Computed values

Task: estimate the PBEsol result for a Th₂Al₂C₃(010) slab (No. 58) (5.8-Å-thick slab).
Answer: VBM depth below vacuum 3.17 eV

Task: estimate the revTPSS result for an ultrathin sheet of ordered CrSeCl₀.₅I₀.₅ (No. 25) (layer number N = 1) (remark: doubtful).
Answer: VBM depth below vacuum 6.16 eV

Q: What does PBEsol give for the (100) surface of LaVO4 (P4/nbm) (11.5 Å film)?
A: The VBM depth below vacuum is 7.01 eV.

Task: estimate the r2SCAN+D3(BJ)-ATM result for an ultrathin sheet of ordered In₀.₅Al₀.₅Cl₃.
Answer: VBM depth below vacuum 8.37 eV